Calculated properties

Within r2SCAN+rVV10, TaBSe [R-3m] is found to have a single-layer strain on separation from the parent crystal of 0.0 %, an interlayer spacing in the crystal of 9.88 angstrom and a shortest interatomic distance between layers of 3.75 angstrom.
Mg2In2SeS4 [P-3m1] was studied in r2SCAN+rVV10, where its single-layer strain on separation from the parent crystal equals -0.2 %, its interlayer spacing in the crystal equals 15.75 angstrom and its shortest interatomic distance between layers equals 3.77 angstrom.
C₈H₂Cl₂O₄Zn [P2₁/c] was studied in r2SCAN+rVV10, where its single-layer strain on separation from the parent crystal equals 0.0 %, its interlayer spacing in the crystal equals 16.71 angstrom and its shortest interatomic distance between layers equals 3.43 angstrom.
Within r2SCAN+rVV10, PtSeS [P3m1] is found to have a single-layer strain on separation from the parent crystal of -1.1 %, an interlayer spacing in the crystal of 5.18 angstrom and a shortest interatomic distance between layers of 3.38 angstrom.